{"compound": "rhombohedral CaLi2Na2P2", "space_group": "R-3m", "system": "-1.6% uniaxial strain parallel to [1-100]", "method": "DFT-r2SCAN", "lattice parameter c [Å]": 24.64, "crystallographic density Dx [g cm⁻³]": 1.988, "average nearest-neighbor distance ⟨dNN⟩ [Å]": 2.694, "minimum first-shell coordination distance d_min of P [Å]": 2.493, "longest P bond length in the first coordination shell [Å]": 2.530, "average transverse strain [%]": 0.365}
{"compound": "tetragonal Cu4As", "space_group": "I4/m", "system": "-2.4% uniaxial strain parallel to [110]", "method": "DFT-r2SCAN", "lattice parameter c [Å]": 3.733, "crystallographic density Dx [g cm⁻³]": 8.773, "average nearest-neighbor distance ⟨dNN⟩ [Å]": 2.514, "minimum first-shell coordination distance d_min of As [Å]": 2.513, "longest As bond length in the first coordination shell [Å]": 2.671, "average transverse strain [%]": 1.038}